{"formula": "Ti5Ru4Cu", "sg": "P4/m, #83", "xc": "GGA-PBEsol", "heat of formation [eV/atom]": -0.60}
{"formula": "(010) Pt5Al surface", "sg": "Cmmm, #65", "case": "17.5 Å film", "xc": "HSE06 hybrid DFT", "remark": "doubtful: it includes the strain energy of another functional's geometry", "surface formation energy [J m⁻²]": 1.82}